bare MgO(100), surface Mg atom (bonded to 4 O, and to 2 F of the adsorbate; level with the adsorbate-free surface's top heavy atom) beside the adsorbed product of the step WF6 → WF5* + F*, coverage 0.71 per nm² by PBEsol ΔSCF on r2SCAN+rVV10 geometries (remark: its lab check passed, but had no case like this; the product may have lower forms) => Mg 2p3/2 core-level shift with respect to the substrate line 0.64 eV
zinc-blende InP (space group F-43m), As on In's site, charge +1, 1 unpaired electron, no free-carrier scattering, 1e20 defects/cm³ by r2SCAN + T-matrix and Boltzmann transport (remark: this method missed its lab check on dopants that give free carriers; the defect's scattering is probably a little low; leaves out scattering by the defect's spin or reorientation) => defect contribution to the mean phonon scattering rate at 0.5 THz 0.27 ns⁻¹, defect contribution to the mean phonon scattering rate at 1 THz 7.4 ns⁻¹, defect contribution to the mean phonon scattering rate at 1.5 THz 70 ns⁻¹, defect contribution to the mean phonon scattering rate at 2 THz 46 ns⁻¹, defect contribution to the mean phonon scattering rate at 3 THz 71 ns⁻¹
hexagonal GeO$_{2}$, yttrium replacing germanium paired with nitrogen replacing oxygen, charge 0, spin 1, about C1 symmetry, nucleus: O with 2 Ge at 1.74 Å, 3.03 Å from the atom with the most spin by HSE06 => ¹⁷O principal hyperfine coupling constant (smallest in magnitude) -3.01 MHz, ¹⁷O principal hyperfine coupling constant (middle by magnitude) -3.09 MHz, ¹⁷O principal hyperfine coupling constant (largest in magnitude) -6.26 MHz, core spin-polarisation contribution to A$_{iso}$(¹⁷O) 0.57 MHz
aqueous cleavage of the Sc-O bond of Sc(OH)$_{2}$(H$_{2}$O)-OSi(OH)$_{3}$ (a cluster model of a silicate of Sc) by acid hydrolysis with H$_{3}$O⁺, 3 further explicit waters, etchant at 1 mol/L, hydrolysis by ωB97M-V/SMD//B3LYP-D4 (remark: this method missed its lab check; the metal has fewer neighbors than in many solids, so may react far more easily than its film; the metal may hold too few waters; ωB97M-V's barriers on metals are below measured ones; forms with a further bridge, which can be much lower, were left out) => Δ‡G at 25 °C (greatest increase from the reactants or any preceding local minimum) 59.0 kJ/mol, log10 k (Eyring, per bond, k in s⁻¹, 25 °C, 1 M etchant) 2.5
an extra Mg atom in amorphous Si4O5N2, charge 0, mean over cells by r2SCAN (remark: a learned potential made the glass) => Bader charge of Mg at the start of migration 1.75 e, total spin moment at the initial state (IS) of the hop 0.0 Bohr magnetons, distance from Mg to its nearest atom at the start of migration 1.99 Å, distortion energy of the amorphous matrix in the initial state of migration 5.72 eV
hydrogenated amorphous silicon carbide (a-SiC:H, 42 at.% H, Si$_{40}$C$_{44}$H$_{60}$ cell), reaction Si-C + H2S → Si-SH + H-C of one molecule with one Si-C bond, at one 1.88 Å bond picked as typical, with the attacked Si bonded to 4 C, and the leaving C to 2 H and 2 Si at angles of 107°, 108° and 111° to the bond by rev-vdW-DF2 on r2SCAN+rVV10 geometries (remark: not checked against measurements; the glass is a bond-switching model) => energy of the molecular precursor state relative to the gas-phase molecule plus the empty glass -0.21 eV
interstitially incorporated H in amorphous In–Ga–Sn–Zn–O (atomic ratio In:Ga:Sn:Zn = 2:1:1:2), mean over sites by HISS (remark: a learned potential made the glass; not checked against measurements; only 9 of 18 sites gave a value; in r2SCAN it would probably ionise first at some sites; a larger cell would probably lower r2SCAN's barrier at most sites) => smallest single-jump barrier for metal-bonded H to form a hydroxyl group, charge state -1 1.34 eV
amorphous InGaZnO_x (In/Ga/Zn molar ratio 3/2/1), O atom (bonded to 3 In at 2.04 to 2.14 Å), defect-free, quenched sample 8 by LAK on r2SCAN geometries (remark: such values missed their lab check; a learned potential made the glass) => ¹⁷O quadrupolar coupling constant C_Q 4.43 MHz
hydroxylated m-ZrO$_{2}$($\bar{1}$11) at a bridging OH coverage of 4.5 nm⁻², intact adsorbed dicobalt hexacarbonyl tert-butylacetylene, coverage 0.75 per nm² by r2SCAN on r2SCAN+rVV10 geometries (remark: at best metastable, as a reacted form is lower) => vacuum-level shift upon adsorption (vs. the adsorbate-free surface) -0.13 eV
cubic Y$_{2}$O$_{3}$ (space group Ia$\bar{3}$, cubic), interstitial oxygen paired with interstitial oxygen, charge 0, C1 symmetry, atom: the defect's O with the shorter distance to its nearest O, with 1 O and 3 Y as neighbours by r2SCAN => on-site force constant along the stiffest axis (all other atoms fixed) 25.0 eV/Å², on-site IFC (intermediate axis, other atoms fixed) 16.0 eV/Å², self-force constant along the softest principal axis with the rest of the lattice frozen 4.96 eV/Å²
wurtzite GaN (space group P6$_{3}$mc, hexagonal), germanium replacing gallium paired with cadmium replacing gallium, charge +1, spin 1/2, about C1 symmetry, nucleus: Ga with 4 N at 1.92 to 1.97 Å, 1.94 Å from the atom with the most spin by HSE06 => C$_{Q}$(⁶⁹Ga) -14.1 MHz, η 0.54, N↑ − N↓ in the atom's Voronoi cell -0.005 electrons, s-orbital spin population in the atom's PAW sphere -0.005 electrons, atomic p spin population ρ$_{p}$ (PAW sphere) -0.008 electrons, integrated d spin density inside the atomic PAW sphere 0.008 electrons
aqueous-phase scission of the silicon–germanium bond in Si(OH)$_{3}$-Ge(GeH$_{3}$)$_{3}$ (a molecular model for SiGe) by the F⁻ ion, 3 further explicit waters, etchant at 1 mol/L, associative path by PBE0-D3(BJ)/SMD//B3LYP-D4 (remark: this method missed its lab check; ωB97M-V's barriers for Ge and SiGe are far above those from measured etch rates) => Δ‡G at 25 °C (greatest increase from the reactants or any preceding local minimum) 45.5 kJ/mol, log10 k (Eyring, per bond, k in s⁻¹, 25 °C, 1 M etchant) 4.8
bare Ru(0001), band of the skeletal bend at C bonded to O, two Ru and W (mixed with the Ru-O stretch of O bonded to C and Ru; one mode per cell) at the reacting site after the step W(CO)5* → W(CO)4* + CO* (earlier: W(CO)6 dissociates at its bond to CO), 1.0 nm² cell by r2SCAN+rVV10 (remark: the product may have lower forms) => portion of the band attributable to the stated motion 27 %
single-layer MoS$_{2}$ in which S has been replaced by O at a density of 8.6 per square nanometre, recoil ejection of MoO from the surface, kick along the outward normal to the group MoO as a whole with ligands that it shared with its neighbours, which has 3 Mo-S, 2 Mo-O and 2 O-Mo bonds to the surface and whose Mo lies 1.63 Å below the highest atom, 1.40 nm² cell at 0 K by r2SCAN molecular dynamics (remark: not checked against measurements; it probably has to squeeze past another atom; the threshold for a recoil of one of its atoms alone could be quite different) => recoil ejection threshold 17.8 eV, ratio of the threshold recoil energy T$_{th}$ to the fixed-atom removal energy E$_{rem}$ 1.24
clean monoclinic HfO$_{2}$(001) surface, C atom (bonded to 3 H and N; one of 6 alike) of intact adsorbed HfCp(NMe2)3, coverage 0.95 per nm² by HSE06 ΔSCF on r2SCAN+rVV10 geometries (remark: its lab check passed, but had no case like this; the surface is metastable, as it has a lower form; partly dissociated, with a bond stretched by over 18%; a bond of the surface opens) => C 1s core-level binding energy (CLBE, from the surface's pre-adsorption vacuum level, aligned to one measured peak) 290.51 eV
outward hopping of F atoms at the NiSi(010) surface with Ni/Si termination, axes b < a < c, the most weakly bound atom of an adsorbed layer of 5.2 F atoms/nm² (3 per cell), with the others left on the surface, from its most stable site up to 2.15 Å deep to that on the surface by r2SCAN+rVV10 on rescaled rev-vdW-DF2 geometries (remark: not checked against measurements; a host atom moved far off its site; metastable, as a structure with a displaced host atom lies lower; the saddle leads to a state with a displaced host atom; not the effective barrier, as the route passes a lower minimum that would trap the atom) => transition-state energy relative to the initial state, excluding zero-point energy 0.13 eV
trigonal YOF, silver interstitial by r2SCAN with HSE06 band edges (remark: a lower state may be missing; a further charge may be stable) => lowest value of q among the stable charge states -1 e
initially clean β-Si$_{3}$N$_{4}$(10$\bar{1}$0) with 13.6 H/nm² adsorbed, reaction H(g) → H(surface), 1.32 nm² cell by rev-vdW-DF2//r2SCAN+rVV10 (remark: not checked against measurements; a rebuilt layer, which a real surface needn't reach) => ΔE$_{r}$ averaged over coverage from 0 to this value -3.31 eV
isolated In adatom on the bare Si–O–Si-reconstructed α-quartz SiO$_{2}$(0001) slab by r2SCAN+rVV10 => minimum adatom–O distance at the TS of the lowest-barrier hop 3.29 Å, elevation above the unadsorbed surface's outermost atom at the activated state of the easiest hop 2.86 Å, Bader partial charge at the lowest-barrier hop's transition state 0.06 e, magnitude of the adatom's Hirshfeld spin moment at the transition state of the lowest-barrier hop 0.87 Bohr magnetons
a (111) superlattice of rock-salt SrO and BaO, 2 and 2 cation planes in turn, stress-free, space group R-3m by r2SCAN+rVV10 (remark: not checked against measurements) => ECN of Ba 6, largest Ba displacement magnitude u$_{max}$ from ideal positions 0.10 Å, largest O displacement magnitude u$_{max}$ from ideal positions 0.20 Å
short-circuited Cr(110)/ZrO$_{2}$(001)/Cr(110) capacitor with a polar Pca2_1 film, 8 cation planes thick, bcc Cr strained to fit the film, abrupt single-domain model, polarization counted from cubic fluorite by r2SCAN+rVV10 (remark: not checked against measurements) => polarisation along the film normal at mid-thickness as a proportion of its bulk value 95 %
elementary step Ta(CH$_{3}$)$_{3}$Cl$_{2}$* → Ta(CH$_{3}$)$_{3}$Cl* + Cl* on the Al termination of Al$_{3}$Ta(110) at 17.9 nm⁻² Ta precoverage, 1.4 nm² cell by r2SCAN+rVV10//rev-vdW-DF2 (remark: the same calculation in rev-vdW-DF2 missed its lab check on clean surfaces' barriers; it binds differently on the clean surface) => change in transition-state energy from the clean surface, with both energies relative to the gas -5.84 eV
zircon-type HfSiO$_{4}$, iron replacing hafnium, charge +1, spin 7/2, about C1 symmetry, nucleus: Hf with 8 O at 2.06 to 2.30 Å, 3.84 Å from the atom with the most spin by HSE06 (remark: hardly checked against measurements for such a metal; the isotropic part lacks core polarization) => isotropic hyperfine coupling constant of ¹⁷⁷Hf -2.50 MHz, dipolar ¹⁷⁷Hf hyperfine coupling constant T (A∥ = a$_{iso}$ + 2T) -0.12 MHz
an O vacancy near the interface of amorphous SiO2 on β-Ga2O3(-201), 1.0 Å into the β-Ga2O3 from interface 1 by HSE06 (remark: one site in one model; this method missed its lab check) => Fermi-level position of the +2/0 charge-state crossover above the β-Ga$_{2}$O$_{3}$ VBM 2.45 eV
interstitial O atom in the vicinity of the a-HfO$_{2}$/a-In$_{2}$O$_{3}$ interface, 0.3 Å into the amorphous HfO2 from interface 2, bonded to 1 Hf + 2 O at charge +2, bonded to 3 Hf at charge -2, Fermi level at the VBM of amorphous In2O3, against O2 molecules by HSE06 (remark: one site in one model; not checked against measurements) => formation energy, charge state +2 -0.72 eV, formation energy, charge state +1 0.32 eV, formation energy, charge state 0 0.64 eV
a Si dangling bond (backed by one Ge, one O and one Si) with P in place of the Si near the interface of SiO2 on Si0.5Ge0.5(001) strained to Si, 0.7 Å into the Si0.5Ge0.5 from interface 2 by HSE06 (remark: one site in one model; shallow levels aren't counted) => stable charge state across the Si$_{0.5}$Ge$_{0.5}$ band gap 0.00 e
Si0.5Ge0.5(100), with OH on each dimer's Si and H on its Ge, on alternate sides of the row, C atom (in C2H4; bonded to 2 H and C, and to Si of the surface) of reacted C2H4 (inserted into a surface Ge-Si bond), coverage 0.82 per nm² by HSE06 ΔSCF on r2SCAN+rVV10 geometries (remark: one random arrangement of the alloy; other products may be lower) => C 1s core-level binding energy (CLBE, from the surface's pre-adsorption vacuum level, aligned to one measured peak) 288.47 eV
cubic In$_{2}$O$_{3}$, titanium replacing indium paired with nitrogen replacing oxygen, charge +3, spin 1/2, on the In site with 6 O at a mean 2.19 Å, about C1 symmetry, nucleus: In with 5 O at 2.12 to 2.17 Å and 1 N at 2.52 Å, 2.52 Å from the atom with the most spin by PBEsol on HSE06 geometries => ¹¹⁵In nuclear quadrupole coupling constant 175 MHz, N↑ − N↓ in the atom's Voronoi cell 0.012 electrons
bare Si(001)-2×1, band of the antisymmetric Si-Cl stretch of Cl bonded to Si (one mode per cell) at the reacting site after the step SiCl2(g) → SiCl2* (at neighbouring atoms of two dimers in one row (bare Ge and bare Ge)), 2.4 nm² cell by r2SCAN+rVV10 (remark: the product may have lower forms) => avg. bond length (stretching bonds) 2.057 Å, longitudinal Cartesian force constant between the bonded atoms 14.2 eV/Å²
a-InGaO (In:Ga = 1:1), Ga atom (bonded to 4 O; 2.62 Å from the defect) at an O vacancy with one H 2.1 Å away (charge -1; as H on metal; the missing O was bonded to 2 In and 1 Ga; the metals nearest to the vacant site are Ga at 1.6 Å, In at 2.0 Å, In at 2.2 Å, In at 3.7 Å and Ga at 3.7 Å) by r2SCAN (remark: not checked against measurements; a learned potential made the glass; it may ionize in a larger cell; metals trap two of the electrons, and in HSE06 such forms are almost never as stable as charge +1; without the cell's charged background, about 0.2 eV higher per unit of positive charge; with the core hole its sign may differ) => initial-state ΔBE(Ga 1s) vs. the Ga mean in the defect-free film 0.16 eV, Ga 1s binding energy shift in the initial-state approximation, relative to the same atom without the defect -0.02 eV
otherwise H-covered Ge(110), reaction GeH3SiH3(g) → GeH3* + SiH3* (dissociative adsorption) at two bonded surface atoms (bare Ge and bare Ge), 1.36 nm² cell by r2SCAN+rVV10 (remark: this method missed its lab check on barriers; a lower path may exist) => E$_{a}$ (relative to the adsorbed state) 0.58 eV, saddle-point energy relative to the separated reactants 0.14 eV, overall reaction barrier, maximum energy rise from any state to a subsequent state 0.58 eV
bare Co(0001) slab, C atom (bonded to 2 H and 2 C; one of 2 alike) of intact adsorbed tricarbonyl(1,3-cyclohexadiene)ruthenium, coverage 1.19 per nm² by r2SCAN ΔSCF on r2SCAN+rVV10 geometries (remark: not checked against measurements; the hole is probably overscreened in this small cell; a charge-transfer final state, so the main line may lie higher) => core-level C 1s binding-energy shift (relative to C bonded to 2 H and 2 C in gaseous Ru(chd)(CO)3, after adding the adsorbate-free surface's work function) -0.80 eV, final-state (screening) part of the C 1s shift (relative to C bonded to 2 H and 2 C in gaseous Ru(chd)(CO)3, after adding the adsorbate-free surface's work function) -1.54 eV